DFT results

aluminum zirconium titanium oxide Al4ZrTi2O12 (R-3, no. 148) by DFT (r2SCAN) -> unit-cell edge length a 4.880 Å, c-axis length 27.00 Å, crystallographic density Dx 4.355 g cm⁻³, mean nearest-neighbour (NN) spacing 1.871 Å, minimum first-shell distance around Zr 2.112 Å, longest Zr–neighbour distance in the first coordination sphere 2.112 Å
S3Se5Ti3V (P3m1, no. 156), -1.5% uniaxial strain parallel to [1-100] by rev-vdW-DF2 -> magnetic moment per atom 0.1 μB/atom
C2H9N11O8 (C2/c, no. 15), at 1.5 gigapascals by DD-r²SCANH -> calculated Eg^dir 6.251 eV
Cd-Ir-Al compound Cd5Ir6Al (Immm, no. 71) by PET-OMat-S (machine-learned potential) (remark: without LO-TO splitting) -> maximum zone-center phonon frequency (no LO-TO splitting) 334 cm-1
rubidium chromium hydride Rb3CrH6 (Fm-3m, no. 225) by DFT-PBEsol -> frequency of the lowest Γ-point optical mode (negative values denote imaginary frequencies) 70.07 cm-1
GePtSiZr2 (I4/m, no. 87) by hybrid DFT (HSE06) -> DOS near EF (about ±0.4 eV) 0.336 states/eV per atom
K6Na6BiAs3 (Cm) by DFT (r2SCAN) -> calculated Eg^dir 0.454 eV
CFeIrMgRu (Pmmm, no. 47) by hybrid DFT (HSE06) (remark: not the ground state) -> volume 13 Å^3/atom
GeLa2N2Rh2Si (Imma, no. 74), at 7.5 gigapascals by DFT (r2SCAN) -> DOS near EF (about ±0.4 eV) 0.338 states/eV per atom
O4PtSi2 (P21/c, no. 14), -3% strain along the [100] axis, no transverse cell relaxation by r²SCAN+rVV10 -> strain energy 14.30 meV per atom, axial stress under uniaxial loading (tensile positive) -14.46 GPa
CsCl-type barium oxide by WC -> me* 0.46 m_0; vs observed: BaO (phase not stated): electron mass = 0.86 m_e (500 to 700 K, polaron, Hall mobility)
AlAs3Ga3P (Pmm2, no. 25) by hybrid DFT (HSE06) -> unit-cell edge length a 3.975 Å, lattice parameter b 7.950 Å, c-axis length 5.620 Å, crystallographic density Dx 4.599 g cm⁻³, mean nearest-neighbour (NN) spacing 2.415 Å, minimum first-shell distance around Ga 2.382 Å